First-principles data

* gas-phase reaction Si(CH3)2(N(CH3)2)2 + Si(O)(OSiH3)2 → Si(CH3)2(N(CH3)2)(OSi(OSiH3)2(N(CH3)2)), second reactant: a molecular model of a silanone, which is an Si=O; surface modeled: silica: ωB97X-D3(BJ) Si-N distance (broken bond, in the product) 3.99 Å, Si-N Mayer bond order (broken bond, in the product) 0.00
* product complex of the vapor-phase ligand redistribution MoO2F2 + Si2H6 → MoH(O)2F + SiH3SiH2F, multiplicity = 1: ωB97M-V//ωB97X-D3(BJ) (remark: not checked against measurements) enthalpy at 298 K relative to the separated reactants -23.9 kJ/mol
* polar orthorhombic (Pca21) ZrO2 with C on 3.12% of the cation sites, 0 GPa, Zr31CO64 quasirandom supercell, single configuration, single domain, 1-axis on the long axis, 3-axis on the polarization vector as defined from cubic fluorite: r2SCAN (remark: not checked against measurements) piezoelectric constant d33 -1.0 pm/V, piezoelectric constant d31 -3.8 pm/V, piezoelectric constant d32 -2.9 pm/V, piezoelectric constant d15 -3.7 pm/V, piezoelectric constant d24 7.7 pm/V, piezoelectric constant d33,f of a clamped film (along c) -3.01 pm/V
* a free-standing (001) film of 6 cation layers cut from β (C2/m) Ga2O3, indexed on a 12.2 × 3.0 × 5.8 Å cell, bare: r²SCAN+rVV10 (remark: not checked against measurements) surface stress along the cell's 3.04 Å edge (positive if tensile) 0.17 N/m, surface stress perpendicular to the cell's 3.04 Å edge (positive if tensile) 2.14 N/m, magnitude of the shear surface stress along the cell's 3.04 Å edge 0.01 N/m
* InAs (F-43m) at a substitutional Se doping level of 6.6×10²⁰ cm⁻³ (As-site dopant fraction x = 3.7%), non-SOC calculation, ordered array of charge-neutral dopants, undoped r2SCAN+rVV10 cell parameters: r2SCAN (remark: not checked against measurements) band velocity relative to the undoped band's (corrected for the array's band folding, at the Fermi surface) 0.99, spectral weight kept by the unfolded band (at the Fermi surface) 93 %, share of the band on Se (at the Fermi surface) 2.3 %, share of the band on the replaced atom before doping (at the Fermi surface) 1.4 %
* 4H-silicon carbide, complex formed by Si-site Be and a H interstitial defect, 4H polytype, charge -1, nearly C3v symmetry, local vibrational mode: the 3rd highest of 4, in a phonon gap: r2SCAN (remark: its lab check passed, but had no case like this) harmonic wavenumber 680 cm-1, harmonic wavenumber (D in place of the defect's H) 669 cm-1, harmonic wavenumber (¹³C in place of ¹²C at a C 1.07 Å from the defect's H) 668 cm-1
* wurtzite Al0.67Sc0.33N(0001) capacitor with short-circuited Mo(110) electrodes, 8 cation planes thick, ordered alloy with zigzag chains of the rarer cation, bcc Mo strained to fit the film, abrupt single-domain model, with 2/3 N added for each outermost cation at its top interface, polarized toward the top interface, planes counted from the interface that the polarization points away from: r²SCAN+rVV10 (remark: not checked against measurements) density of states at the Fermi level in cation plane 1 0.042 per eV per cation, density of states at the Fermi level in cation plane 2 0.0041 per eV per cation, density of states at the Fermi level in cation plane 3 0.00053 per eV per cation, density of states at the Fermi level in cation plane 4 6.8e-05 per eV per cation, density of states at the Fermi level in cation plane 5 4.9e-05 per eV per cation, density of states at the Fermi level in cation plane 6 0.00043 per eV per cation
* gas-phase dissociative electron attachment e⁻ + GeCl(OMe) → Ge(OMe) + Cl⁻: PBE0-D3(BJ)//ωB97X-D3(BJ) (remark: not checked against measurements) thermochemical threshold energy at 0 K 0.78 eV
* gaseous TiCpMe, name: (cyclopentadienyl)(methyl)titanium: ωB97X-D3(BJ) zero-point energy 3.198 eV
* Ni-substituted tetragonal MoSi2(110) (one Mo site, 4.6 Å below the Mo/Si-terminated surface): r²SCAN+rVV10 on rescaled rev-vdW-DF2 geometries (remark: the same calculation in rev-vdW-DF2 missed its lab check on pure metals) substitution energy (Ni taken from ferromagnetic solid Ni, Mo returned to solid Mo) 2.44 eV
* gas-phase dissociative electron attachment e⁻ + SiCl2(OSiMe3) → SiCl2⁻ + OSiMe3: PBE0-D3(BJ)//ωB97X-D3(BJ) (remark: not checked against measurements) thermochemical threshold energy at 0 K 2.60 eV
* alpha-cristobalite SiO2 (101) surface, single silanol coverage 4.9 /nm², reaction O-H* + AlMe2Cl → O-AlMeCl* + CH4 (first ligand exchange), 1.63 nm² surface cell: ωB97M-V//r²SCAN+rVV10 with a CCSD(T) cluster correction (remark: r2SCAN+rVV10 missed its lab check on barriers) activation barrier (from the adsorbed state) 0.85 eV, transition-state energy (relative to the separated reactants) -0.57 eV, reverse barrier (from the adsorbed products) 2.45 eV
* isolated He⁰–S⁰ atom pair, lowest state found, E(AB) − E(A) − E(B): scalar-relativistic MP2 (remark: not checked against measurements) interaction energy (0.25 Å apart) 536.2 eV, interaction energy (0.3 Å apart) 382.9 eV, interaction energy (0.35 Å apart) 281.4 eV, interaction energy (0.4 Å apart) 208.4 eV, interaction energy (0.45 Å apart) 154.6 eV, interaction energy (0.5 Å apart) 114.8 eV
* gas-phase dissociative ionization e⁻ + SiMeEt → SiMe⁺ + C2H5 + 2 e⁻: PBE0-D3(BJ)//ωB97X-D3(BJ) (remark: not checked against measurements) thermochemical threshold energy at 0 K 9.96 eV
* cubic SrTiO3 in Pm-3m, Cu on Ti's site: r²SCAN with HSE06 band edges (remark: such peaks were too low in GaN; this method missed its lab check on levels) emission peak if radiative (hole capture at charge -2) 1.11 eV
* amorphous InGaZnO4 quenched at 3 K/ps, O atom (of a hydroxyl; neighbours Ga at 1.94 Å (which has 4 O), Zn at 2.08 Å (4 O), In at 2.46 Å (5 O); H at 0.979 Å; 0.98 Å from the defect) at interstitial H (charge -1; as a hydroxyl; nearest metals Ga at 2.4 Å, In at 2.4 Å, Zn at 2.4 Å, In at 2.7 Å and Ga at 3.4 Å): r2SCAN (remark: not checked against measurements; a learned potential made the glass; metals trap two of the electrons, and in HSE06 such forms are almost never as stable as charge +1; includes a lasting rearrangement of the glass; without the cell's charged background, about 0.2 eV higher per unit of positive charge; with the core hole its sign may differ) initial-state O 1s binding-energy shift (relative to its element's mean in the defect-free film) 1.57 eV, initial-state O 1s binding-energy shift (relative to the same atom without the defect) 1.39 eV